Computed values

| Formula | Space group | System | Theory | Remark | Result |
|---|---|---|---|---|---|
| Nb9V | No. 123 | - | MACE-MPA-0 (machine-learned potential) | without LO-TO splitting | top optical phonon 219 cm⁻¹ |
| Al2IrSr2 | No. 12 | with the lattice vectors of Sr2IrGa2 | PBEsol+SOC | - | computed band gap 0.00 eV |
| NbTi2Hf2N5 | No. 166 | - | PET-MAD-S 1.6 (machine-learned potential) | without LO-TO splitting | top optical phonon 564 cm⁻¹ |
| Ta4SiC5 | No. 160 | - | rev-vdW-DF2 | - | density of states within about 0.2 eV of the Fermi level 0.580 states/eV per atom |
| IrFeNb2 | No. 123 | - | DFT (PBEsol) | - | Poisson's ratio (Hill average) 0.393; longitudinal speed of sound in a polycrystal 5.011 km/s; transverse speed of sound in a polycrystal 2.105 km/s; elastic Debye temperature 288.5 K |
| Sc2Ag5 | I4/mmm | - | MACE-MPA-0 (machine-learned potential) | - | volume 19.7 Å³ per atom |
| CdPb4Te5 | No. 12 | - | GFN1-xTB (tight binding) | without LO-TO splitting | top optical phonon 152 cm⁻¹ |
| PdSrH6 | No. 166 | - | r2SCAN meta-GGA | - | energy of formation -0.31 eV per atom |
| Sn5CdO6 | - | freestanding sheet | DFT (PBEsol) | doubtful | electron affinity 3.25 eV |
| MoVP2 | No. 156 | - | DFT (PBEsol) | - | density of states within about 0.4 eV of the Fermi level 0.500 states/eV per atom; highest zone-centre vibration of the computed cell 455.7 cm⁻¹; energy relative to the P63/mmc order 44.79 meV/atom |
| ordered Cd0.375Hg0.625S0.875Se0.125 | No. 156 | - | DFT-LDA | - | volume 24.4 Å³ per atom |
| Ti5Co6Cu | Immm | -1.5% uniaxial strain along [001] | HSE06 hybrid DFT | - | computed band gap 0.00 eV |